Calculated properties

When CsCl-type ruthenium monosilicide (Pm-3m, #221) is calculated with GGA-PBEsol, the electron-phonon coupling constant λ is 0.152 and the electron mean free path (EMFP) at 300 K is 42.48 nm.